Computed values

formula  space group  method  calculated largest gap near E_F [eV]  calculated gap between the highest occupied and lowest unoccupied levels [eV]
calcite-type BGaO3  R-3c, rhombohedral  HSE  5.733  5.733